Q: What does rev-vdW-DF2 give for Nb4Cl16F4 in solid form (molecular solid, P-1, 1 f.u. per primitive cell) (remark: this method missed its lab check on differences between like compounds; melting and decomposition are ignored; this functional's sublimation energies depend on the pseudopotentials)?
A: The log10 of the vapor pressure in Pa (25 °C) is -0.1, the log10 of the vapor pressure in Pa (75 °C) is 2.0, the log10 of the vapor pressure in Pa (125 °C) is 3.6 and the sublimation temperature at a vapor pressure of 1 Torr is 351 K.

Q: What does ωB97X-D3(BJ) give for the abstraction saddle point of the gas-phase reaction PtCl2(CO)2 + CH3 → PtCl(CO)2 + CH3Cl (on the doublet potential energy surface)?
A: The magnitude of the imaginary frequency is 488 cm-1, the total Hirshfeld charge on the first reactant's atoms is -0.07 e and the net spin population on the first reactant's atoms is 0.41.

Q: What does r2SCAN+rVV10 give for an individual Cu adatom on Rh(111) in the presence of 0.25 ML of coadsorbed S (remark: not checked against measurements; the program warned about an electronic state; the slab's magnetism may be an artefact; the added element's arrangement is assumed)?
A: The hopping diffusion barrier in the easiest direction is 0.280 eV.

Q: What does r2SCAN-D4//ωB97X-D3(BJ) give for dissociative electron attachment to gas-phase MoO2H yielding O⁻ and Mo(O)H (remark: not checked against measurements)?
A: The thermochemical threshold energy at 0 K is 5.19 eV.

Task: estimate the a collision-limit estimate on CCSD(T)//PBE0-D3(BJ) result for the gas-phase reaction Cu(acac)(py) → Cu(acac) + pyridine (acac: acetylacetonato, py: pyridine) (remark: not checked against measurements).
Answer: log10 of an upper bound on the high-pressure rate constant in s⁻¹ (200 °C) 3.0, log10 of an upper bound on the high-pressure rate constant in s⁻¹ (300 °C) 5.7 and log10 of an upper bound on the high-pressure rate constant in s⁻¹ (400 °C) 7.6

Q: What does CCSD(T)//ωB97X-D3(BJ) give for gaseous CH2CHO (name: vinoxy radical) (remark: not checked against measurements)?
A: The vertical ionization energy is 10.34 eV, the adiabatic ionization energy (the cation is rearranged) is 9.07 eV, the vertical electron affinity is 1.63 eV and the anion vertical detachment energy is 1.93 eV.

Task: estimate the r2SCAN + T-matrix and Boltzmann transport result for interstitial H in zinc-blende GeSi (F-43m) (ordered model, charge -1, no free-carrier scattering) (remark: this method missed its lab check on dopants that give free carriers; the real, disordered material conducts heat much less well).
Answer: threshold defect concentration (lowering the lattice thermal conductivity at 300 K by 10%) 1.5e+19 cm⁻³ and threshold defect concentration (lowering the lattice thermal conductivity at 300 K by 50%) 2.1e+20 cm⁻³

Task: estimate the r2SCAN+rVV10 result for EtOH adsorbed on bare rutile TiO2(110) (molecularly adsorbed at 0.87 per nm²).
Answer: net Bader charge on the adsorbate 0.08 e and vacuum level shift on adsorption -0.79 eV